As measured, SbSeI (Pnma) has a band gap of 1.7 eV (single crystal, indirect). HSE06 gives SbSeI (space group Pnma) a computed E_gap of 2.01 eV.